DFT results

2nd intermediate of Si-Ge scission in SiGe wet etching (etchant HF, water solvent, cluster model SiF$_{3}$-Ge(SiH$_{3}$)$_{3}$), 3 further explicit waters, etchant at 1 mol/L, associative path; at this point: with the bond broken and a new group on the center / ωB97M-V/SMD//B3LYP-D4 / net atomic charge of the silicon centre from intrinsic atomic orbitals: 2.17 e / net atomic charge of the leaving Ge from IAO population analysis: -0.59 e
second intermediate in the aqueous cleavage of the Si-Si bond of Si(OH)2-Si on an edge of a ten-atom cage cut from silicon and capped with H, as on a (100) face (a cluster model of silicon) by F⁻ with NH4⁺, 3 further explicit waters, etchant at 1 mol/L, its parts already together, associative path; at this point: with the bond broken and a new group on the center / ωB97M-V/SMD//B3LYP-D4 / net atomic charge of the silicon centre from intrinsic atomic orbitals: 1.58 e / net atomic charge of the leaving Si from IAO population analysis: -0.41 e / bond order (Wiberg) of the new Si–F linkage: 0.61
second transition state in the aqueous cleavage of the Si-Si bond of SiH2-Si on an edge of a ten-atom cage cut from silicon and capped with H, as on a (100) face (a cluster model of silicon) by F⁻ with NH4⁺, 3 further explicit waters, etchant at 1 mol/L, its parts already together, associative path; at this point: Si-Si breaks / ωB97M-V/SMD//B3LYP-D4 / net atomic charge of the silicon centre from intrinsic atomic orbitals: 0.92 e / net atomic charge of the leaving Si from IAO population analysis: -0.42 e
second reaction intermediate for cleaving the Si–Ge bond of SiH$_{2}$(OH)–GeH$_{3}$ (a cluster representing SiGe) with OH⁻ and N(CH$_{3}$)$_{4}$⁺ in water, 3 further explicit waters, etchant at 1 mol/L, its parts already together, associative path; at this point: with the bond broken and a new group on the center / ωB97M-V/SMD//B3LYP-D4 / net atomic charge of the silicon centre from intrinsic atomic orbitals: 1.36 e / net atomic charge of the leaving Ge from IAO population analysis: -0.40 e
third transition state in the aqueous cleavage of the Si-Sb bond of SiH2(OH)-SbH2 (a cluster model of antimony-doped silicon) by water (helped by NH3), 3 further explicit waters, etchant at 1 mol/L, associative path; at this point: H transfer / ωB97M-V/SMD//B3LYP-D4 / net atomic charge of the silicon centre from intrinsic atomic orbitals: 1.35 e / net atomic charge of the leaving Sb from IAO population analysis: -0.20 e
second intermediate in the aqueous cleavage of the Si-Si bond of SiH2-SiH2 in the ring SiH2(SiH2)4 (a cluster model of amorphous silicon) by OH⁻, 3 further explicit waters, etchant at 1 mol/L, associative path; at this point: with the bond broken and a new group on the center / ωB97M-V/SMD//B3LYP-D4 / net atomic charge of the silicon centre from intrinsic atomic orbitals: 0.87 e / net atomic charge of the leaving Si from IAO population analysis: -0.35 e / bond order (Wiberg) of the new Si–O linkage: 0.77
third transition state in the aqueous cleavage of the Si-C bond of Si(OH)3-CH3 (a cluster model of a low-k organosilicate) by acid hydrolysis with H3O⁺, 2 further explicit waters, etchant at 1 mol/L, dissociative path; at this point: Si-O forms and 2 H transfers / ωB97M-V/SMD//B3LYP-D4 / net atomic charge of the silicon centre from intrinsic atomic orbitals: 2.00 e / net atomic charge of the leaving C from IAO population analysis: -0.69 e / Wiberg bond index of the forming Si–O bond: 0.04
the second intermediate in the aqueous cleavage of the Si-Ge bond of SiH2(GeH3)-GeH3 (a cluster model of SiGe) by F⁻, 6 further explicit waters, etchant at 1 mol/L, associative path; at this point: with the bond broken and a new group on the center / ωB97M-V/SMD//B3LYP-D4 / net atomic charge of the silicon centre from intrinsic atomic orbitals: 0.93 e / net atomic charge of the leaving Ge from IAO population analysis: -0.41 e / bond order (Wiberg) of the new Si–F linkage: 0.55